{"compound": "H interstitial defect near the Al2O3–GaN(0001) interface", "system": "5.1 Å into the GaN from interface 2, the N face, (000-1), of GaN against Al2O3, bonded to 1 N at charge +1, bonded to 3 Ga at charge -1", "method": "HSE06", "remark": "one site in one model", "spin-only total magnetic moment of the supercell, charge state 0 [Bohr magnetons]": 1, "q_IAO(H), charge state 0 [e]": 0.05, "largest local magnetic moment by Hirshfeld analysis, on H, charge state 0 [Bohr magnetons]": 0.35}
{"compound": "Si dangling bond (backed by two Ge and one Si) with N in place of the Si near the interface of HfO2/SiO2 on Si0.75Ge0.25(001) strained to Si", "system": "0.6 Å into the Si0.75Ge0.25 from interface 4, the lower (001) face of Si0.75Ge0.25 against SiO2", "method": "HSE06", "remark": "one site in one model", "spin-only total magnetic moment of the supercell, charge state 0 [Bohr magnetons]": 0.00, "shortest bond distance from the N atom, to a neighbouring Si, charge state 0 [angstrom]": 1.781, "q_IAO(N), charge state 0 [e]": -0.91}
{"compound": "In_Ga defect in a free-standing GaSe monolayer", "method": "HSE06", "remark": "such sites, shapes and spins missed their lab check", "spin magnetic moment per supercell, charge state 0 [Bohr magnetons]": 0.0, "d_NN(In–Ga), q = 0 [angstrom]": 2.60, "net atomic charge of In from Bader analysis, charge state 0 [e]": 0.80, "spin magnetic moment per supercell, charge state -1 [Bohr magnetons]": 1, "d_NN(In–Ga), q = -1 [angstrom]": 2.61, "net atomic charge of In from Bader analysis, charge state -1 [e]": 0.67}
{"compound": "isolated Cu atom dissolved in a-SiOₓ of composition x = 1.75", "system": "charge +1, mean over cells", "method": "r²SCAN", "remark": "the glass is a bond-switching model", "total magnetic moment in the initial state of migration [Bohr magnetons]": 0, "NN distance of Cu (initial state, IS, of the migration path) [angstrom]": 1.96, "host strain energy at the start of the migration path [eV]": 0.50}
{"compound": "Br-for-Se substitution in a freestanding 1T-phase PtSe2 monolayer", "method": "HSE06", "remark": "such sites, shapes and spins missed their lab check", "spin magnetic moment per supercell, charge state +1 [Bohr magnetons]": 0.0, "d_NN(Br–Pt), q = +1 [angstrom]": 2.63, "net atomic charge of Br from Bader analysis, charge state +1 [e]": -0.22, "spin magnetic moment per supercell, charge state 0 [Bohr magnetons]": 1, "d_NN(Br–Pt), q = 0 [angstrom]": 2.58, "net atomic charge of Br from Bader analysis, charge state 0 [e]": -0.27}
{"compound": "interstitial O near the a-HfO2/a-InGaZnO4 interface", "system": "1.4 Å into the amorphous InGaZnO4 from interface 1, bonded to 1 O at charge +2, bonded to 1 Ga + 3 Zn at charge -2", "method": "HSE06", "remark": "one site in one model; the defect moves or rebonds away from this site", "spin-only total magnetic moment of the supercell, charge state -1 [Bohr magnetons]": 1, "shortest bond distance from the O atom, to a neighbouring Ga, charge state -1 [angstrom]": 1.805, "q_IAO(O), charge state -1 [e]": -1.11, "largest local magnetic moment by Hirshfeld analysis, on O, charge state -1 [Bohr magnetons]": 0.60}
{"compound": "Cu_Mo point defect in suspended monolayer 2H-MoTe2", "method": "HSE06", "remark": "the spin is unsure; may be a broken-symmetry spin state; such sites, shapes and spins missed their lab check", "spin magnetic moment per supercell, charge state 0 [Bohr magnetons]": 1}
{"compound": "N(Si)2 dangling-bond defect near the Si(111)/Si3N4 interface", "system": "3.1 Å into the amorphous Si3N4 from interface 2", "method": "HSE06", "remark": "one site in one model", "spin-only total magnetic moment of the supercell, charge state -1 [Bohr magnetons]": 0.00, "shortest bond distance from the N atom, to a neighbouring Si, charge state -1 [angstrom]": 1.75, "q_IAO(N), charge state -1 [e]": -1.11}
{"compound": "carbon on the oxygen site with added fluorine near the interface of a-Al2O3 on a-InGaZnO4", "system": "1.2 Å into the amorphous InGaZnO4 from interface 1", "method": "HSE06", "remark": "one site in one model", "spin-only total magnetic moment of the supercell, charge state +1 [Bohr magnetons]": 0.00}
{"compound": "V_O with NH added, near the amorphous Al2O3/amorphous InGaZn4O7 interface", "system": "0.2 Å into the amorphous Al2O3 from interface 1", "method": "HSE06", "remark": "one site in one model; the passivant doesn't stay bonded at the defect", "spin-only total magnetic moment of the supercell, charge state +1 [Bohr magnetons]": 1, "largest local magnetic moment by Hirshfeld analysis, on N, charge state +1 [Bohr magnetons]": 0.59}
{"compound": "Si dangling bond back-bonded to three Si atoms near the interface of a Si(001)/SiO2/Hf0.5Zr0.5O2 stack", "system": "0.7 Å into the Si from interface 4, the lower (001) face of Si against SiO2", "method": "HSE06", "remark": "one site in one model", "spin-only total magnetic moment of the supercell, charge state +1 [Bohr magnetons]": 0.00, "d_min of the Si atom (bond to Si, q = +1) [angstrom]": 2.281, "q_IAO(Si), charge state +1 [e]": 0.21}
{"compound": "Na_W point defect in suspended monolayer 2H-WS2", "method": "HSE06", "remark": "such sites, shapes and spins missed their lab check", "spin magnetic moment per supercell, charge state +1 [Bohr magnetons]": 0.0, "d_NN(Na–S), q = +1 [angstrom]": 2.60, "net atomic charge of Na from Bader analysis, charge state +1 [e]": 0.81, "spin magnetic moment per supercell, charge state 0 [Bohr magnetons]": 1, "d_NN(Na–S), q = 0 [angstrom]": 2.58, "net atomic charge of Na from Bader analysis, charge state 0 [e]": 0.81}